DFT results

## bond-breaking step HCHO* → HCO* + H* on fluorine-precovered molybdenum (110), 10.7 F nm⁻², lateral cell area: 1.12 nm²
r²SCAN+rVV10//rev-vdW-DF2 results
remark: the same calculation in rev-vdW-DF2 missed its lab check on clean surfaces' barriers; the layer rearranges into a higher form than its reference, and a lower one may exist; the layer has a lower arrangement that the search missed
transition-state energy relative to the adsorbed reactant: 0.45 eV
reverse barrier height, Eb,rev, from products at infinite separation on the surface: 0.98 eV